First-principles data

α-cristobalite SiO2(101) with 4.9 single silanols per nm², band of the Si-O stretch of OH bonded to Si (mixed with the bend of OH bonded to Si; motion of the slab's own bonds; the higher in wavenumber of 2 such; 6 modes per cell) at the reacting site before the step O-HfCl3* + Me2NNH2 → O-HfCl2(NHNMe2)* + HCl (earlier: HfCl4 binds at O-H and loses Cl as HCl), 1.6 nm² cell by rev-vdW-DF2 (remark: not checked against measurements) -> infrared intensity (per cell, field normal to the surface) 290 km/mol